First-principles data

We ran DFT-PBEsol on CoCu (space group P4/mmm) (remark: doubtful: it includes the strain energy of another functional's geometry) and found that its energy of mixing from Cu and Co in the Fm-3m structure is 177.1 meV/atom.